1. CsCuCl₃ [C222₁], +1% biaxial strain in the (001) plane, other dimensions held: SevenNet-0 (machine-learned potential) E(ε) − E(0) 0.507 meV per atom, average in-plane normal stress (+ tensile, − compressive) 0.272 GPa
2. wurtzite SiGe [P63mc]: GFN1-xTB (tight binding) C44 29.94 GPa
3. Mg₂SSe [P4̄m2]: PBEsol V/N 24.3 Å3/atom
4. ZnO: PBE+D3(BJ) (remark: doubtful: it includes the strain energy of another functional's geometry) heat of formation -1.43 eV atom⁻¹ [expt.: formation enthalpy -349 kJ/mol (298 K)]
5. AlAs: mBJ CBM effective mass 0.36 m_0 [expt.: electron mass 0.71 m_e (density-of-states, X minimum)]
6. Na₄RuIrO₆ [C2], +1.5% uniaxial strain along [100], other dimensions held: MACE-MPA-0+D3(BJ) (machine-learned potential) E(ε) − E(0) 1.450 meV per atom, uniaxial tensile stress (negative in compression) 2.698 GPa
7. Mn₂Sb₂Te₅ [P3̄m1], no spin: r2SCAN N(E) within ~0.2 eV of E_F 0.743 states/eV per atom
8. beta-Sn3N4 [P63/m]: r2SCAN (remark: doubtful: the gap is so narrow that the bands may be inverted) harmonic mean of the directional hole effective masses 2.660 m_0
9. La3Y3TaNbO14 [P1]: PBEsol harmonic mean of the directional hole effective masses 1.883 m_0
10. HfMoN2 [P-6m2], +1% biaxial strain in the (0001) plane: PET-MAD-S 1.6 (machine-learned potential) V/N 10.8 Å3/atom
11. SnSiO4 [P21], +1.6% biaxial strain in the (100) plane, other dimensions held: MACE-MPA-0 (machine-learned potential) E(ε) − E(0) 1.793 meV per atom, average in-plane normal stress (+ tensile, − compressive) 0.970 GPa
12. NbCoSi [P6̄2m]: PET-OMat-S (machine-learned potential) min. optical phonon freq. at Γ (imag. as negative) 96.89 cm^-1
13. Cd₃Be₃SSe₅ [P3m1], -1.5% biaxial strain in the (0001) plane: PBEsol+D3 CBM effective mass 0.14 m_0
14. SrPbZrRuO₆ [Pmmm]: SevenNet-0 (machine-learned potential) heat of formation -2.08 eV atom⁻¹
15. BaTe₂ [I4/mcm], +2% biaxial strain in the (001) plane, other dimensions held: PBEsol average distance from each atom to its closest neighbor 3.068 Å, shortest Te–X distance (X in the first shell) 2.814 Å, distance from tellurium to the furthest atom in its first coordination sphere 2.814 Å
16. HfZrP2F2, sheet: PBE theoretical direct band gap 0.928 eV